First-principles data

compound & symmetry & system & functional & remark & result \\
\hline
inverse Heusler Fe2CoSi & F-43m & (110) surface, 5.9 Å film & MACE-MPA-0 (machine-learned potential) & - & surface energy 2.16 J/m2 \\
Rb$_2$LiAsO$_4$ & Cmc2$_1$ & F incorporated on the O sublattice (site 3 of 3), 1/24 substitution & SevenNet-0+D3(BJ) (machine-learned potential) & - & substitution energy -0.14 eV \\
D019 MoCo3 & P63/mmc & Cd substituting for Mo, 1 in 6 & r2SCAN+rVV10 & - & substitution energy 1.99 eV \\
Ba$_2$Ga$_3$Al & Fmmm & - & MS1 & - & density of states within about 0.4 eV of the Fermi level 0.586 states/eV per atom \\
Ca3Ru4Ga4 & I-43m & neutral Ca-on-Ru antisite, 33-atom cell, from the pure elements & optB88-vdW & doubtful: it includes the strain energy of another functional's geometry & formation energy 1.46 eV \\
(001)-oriented ZrNi$_4$P$_2$ surface & P4$_2$/mnm & 8.9 Å slab & r²SCAN & - & mean distance to the nearest neighbour 2.284 Å; distance between the film's outermost nuclei 7.230 Å; shortest distance between two atoms 2.186 Å \\
Sn3GeSi10 & Cm & P substituting for Si (site 9 of 10), 1 in 50 & PBEsol & - & density of states within about 0.4 eV of the Fermi level 0.171 states/eV per atom \\
Pd$_3$In & Pm$\bar{3}$m & Ru incorporated on the In sublattice, 1/8 substitution & HSE06 & - & density of states within about 0.4 eV of the Fermi level 0.469 states/eV per atom; spin polarisation near the Fermi level -1.80 %; largest spin moment on one atom 2.497 μB \\